DFT results

Au(100) [Fm-3m]/BaCO3(101) [Pnma] interface, coincidence cell 2 / r2SCAN+rVV10 (remark: this method failed a lab check: work of separation) / work of separation 0.497 J/m^2
TaN(100) [Fm-3m] on a BeS(100) [F-43m] substrate / r2SCAN+rVV10 with HSE06 band edges (remark: this method failed a lab check: a barrier's change between two metals on one substrate) / ΦBn 1.52 eV / ΦBp 2.55 eV
P63/mmc Dy(0001) on I-42m V3S(110) / r2SCAN+rVV10 / work of separation 2.98 J/m^2 / shortest interatomic distance across the interface 2.71 Å / Φ(Dy) − Φ(V3S) -0.244 eV
R-3m SrCN2(01-12) on Pmc21 AlGaN2(100) [wurtzite (11-20)] / r2SCAN+rVV10 with HSE06 band edges / valence band offset of SrCN2 with respect to AlGaN2 -0.0369 eV / conduction band offset of SrCN2 with respect to AlGaN2 -0.0176 eV
MoSe2(0001) [P6_3/mmc]/KNdS2(0001) [R-3m] interface / r2SCAN+rVV10 / work of separation 0.238 J/m^2 / shortest interatomic distance across the interface 3.27 Å / interface dipole potential 1.85 eV
Ag(001)/W2C(101) (ζ-Fe2N structure) stack / r2SCAN+rVV10 / work of separation 2.67 J/m^2 / work of adhesion (limited to the metal's work of cohesion) 2.59 J/m^2 / Young contact angle θY 0 deg / interlayer distance at the interface 1.93 Å
PdTe(10-10) [P6_3/mmc]/ZnTe(100) [F-43m] interface / r2SCAN+rVV10 / shortest interatomic distance across the interface 2.59 Å / interface dipole potential -0.297 eV
Al(110) [Fm-3m] on a Sr2Ta2O7(010) [Cmcm] substrate / r2SCAN+rVV10 with HSE06 band edges (remark: this method failed a lab check: a barrier's change between two metals on one substrate) / ΦBn -0.0131 eV / ΦBp 4.37 eV